Simulation summary

Compound  Symmetry  Functional  V/N [Å^3/atom]
Ni3GeTe2  P63/mmc  BEEF-vdW  19